DFT-PBEsol gives paramontroseite vanadium(IV) oxide a lowest ω_opt(Γ) (< 0 if imaginary) of 55.34 cm^-1.

DFT-r2SCAN gives Ag2 Ca1 S2 (P-3m1, #164) a lowest ω_opt(Γ) (< 0 if imaginary) of 78.74 cm^-1.